- PbTi<sub>3</sub>O<sub>7</sub>(001) on HfS<sub>2</sub>(0001): r2SCAN+rVV10 with HSE06 band edges VBO (PbTi<sub>3</sub>O<sub>7</sub> relative to HfS<sub>2</sub>) 0.30 eV, CBO (PbTi<sub>3</sub>O<sub>7</sub> relative to HfS<sub>2</sub>) 1.74 eV
- AgIn<sub>5</sub>Se<sub>8</sub>(001) on PbZrO<sub>3</sub>(001): r2SCAN+rVV10 with HSE06 band edges VBO (AgIn<sub>5</sub>Se<sub>8</sub> relative to PbZrO<sub>3</sub>) -0.52 eV, CBO (AgIn<sub>5</sub>Se<sub>8</sub> relative to PbZrO<sub>3</sub>) -2.87 eV
- P-3m1 CaI2(0001) on P-3m1 La2O3(0001): r2SCAN+rVV10 with HSE06 band edges VBO (CaI<sub>2</sub> relative to La<sub>2</sub>O<sub>3</sub>) -0.61 eV, CBO (CaI<sub>2</sub> relative to La<sub>2</sub>O<sub>3</sub>) -1.61 eV
- MoSe<sub>2</sub>(0001) on SrBi<sub>2</sub>Ta<sub>2</sub>O<sub>9</sub>(110): r2SCAN+rVV10 with HSE06 band edges VBO (MoSe<sub>2</sub> relative to SrBi<sub>2</sub>Ta<sub>2</sub>O<sub>9</sub>) 1.98 eV, CBO (MoSe<sub>2</sub> relative to SrBi<sub>2</sub>Ta<sub>2</sub>O<sub>9</sub>) -0.36 eV
- cubic GeTe(110) on La<sub>2</sub>Hf<sub>2</sub>O<sub>7</sub>(110): r2SCAN+rVV10 with HSE06 band edges VBO (GeTe relative to La<sub>2</sub>Hf<sub>2</sub>O<sub>7</sub>) 3.23 eV, CBO (GeTe relative to La<sub>2</sub>Hf<sub>2</sub>O<sub>7</sub>) -2.40 eV
- tetragonal GeO<sub>2</sub>(110) on cubic HfO<sub>2</sub>(110): r2SCAN+rVV10 with HSE06 band edges VBO (GeO<sub>2</sub> relative to HfO<sub>2</sub>) 0.17 eV, CBO (GeO<sub>2</sub> relative to HfO<sub>2</sub>) -1.51 eV
- CdSnAs<sub>2</sub>(110) on AgInSe<sub>2</sub>(110): hybrid DFT (HSE06) (remark: not checked against measurements) VBO (CdSnAs<sub>2</sub> relative to AgInSe<sub>2</sub>) 0.55 eV, CBO (CdSnAs<sub>2</sub> relative to AgInSe<sub>2</sub>) -0.16 eV
- CuInSe<sub>2</sub>(101) on Ba<sub>2</sub>ZrO<sub>4</sub>(110): r2SCAN+rVV10 with HSE06 band edges VBO (CuInSe<sub>2</sub> relative to Ba<sub>2</sub>ZrO<sub>4</sub>) 1.78 eV, CBO (CuInSe<sub>2</sub> relative to Ba<sub>2</sub>ZrO<sub>4</sub>) -2.09 eV
- GeS<sub>2</sub>(001) on YF<sub>3</sub>(101): r2SCAN+rVV10 with HSE06 band edges VBO (GeS<sub>2</sub> relative to YF<sub>3</sub>) 3.61 eV, CBO (GeS<sub>2</sub> relative to YF<sub>3</sub>) -3.24 eV
- InGaSb<sub>2</sub>(100) [zincblende (110)] on CuGaS<sub>2</sub>(110): r2SCAN+rVV10 with HSE06 band edges VBO (InGaSb<sub>2</sub> relative to CuGaS<sub>2</sub>) 1.05 eV, CBO (InGaSb<sub>2</sub> relative to CuGaS<sub>2</sub>) -1.02 eV
- CaCN<sub>2</sub>(01-12) on Cu<sub>2</sub>O(110): r2SCAN+rVV10 with HSE06 band edges VBO (CaCN<sub>2</sub> relative to Cu<sub>2</sub>O) -1.09 eV, CBO (CaCN<sub>2</sub> relative to Cu<sub>2</sub>O) 1.82 eV
- P21/c Ba2TiO4(10-1) on F-43m GaN(110): r2SCAN+rVV10 with HSE06 band edges VBO (Ba<sub>2</sub>TiO<sub>4</sub> relative to GaN) -1.90 eV, CBO (Ba<sub>2</sub>TiO<sub>4</sub> relative to GaN) 0.86 eV